{"formula": "Al3PAs2", "sg": "I-4m2", "xc": "PET-OMAD-S (machine-learned potential)", "G_Hill [GPa]": 37.46, "E_Hill [GPa]": 95.79, "C11 [GPa]": 130.8, "C12 [GPa]": 30.85, "C13 [GPa]": 55.27, "C33 [GPa]": 104.8}
{"formula": "AlB2-type lutetium diboride", "sg": "P6/mmm", "xc": "PET-OMAD-S (machine-learned potential)", "G_Hill [GPa]": 135.2, "E_Hill [GPa]": 323.6, "C11 [GPa]": 406.8, "C12 [GPa]": 51.59, "C13 [GPa]": 122.9, "C33 [GPa]": 224.4}
{"formula": "InAl2NAs2", "sg": "I-4m2", "xc": "PET-OMat-S (machine-learned potential)", "G_Hill [GPa]": 35.82, "E_Hill [GPa]": 93.55, "C11 [GPa]": 139.7, "C12 [GPa]": 51.79, "C13 [GPa]": 63.78, "C33 [GPa]": 93.64}
{"formula": "Ag-Cu-Al compound AgCuAl2", "sg": "P4/mmm", "xc": "PET-OMat-S (machine-learned potential)", "G_Hill [GPa]": 20.10, "E_Hill [GPa]": 56.23, "C11 [GPa]": 154.4, "C12 [GPa]": 58.44, "C13 [GPa]": 76.27, "C33 [GPa]": 107.2}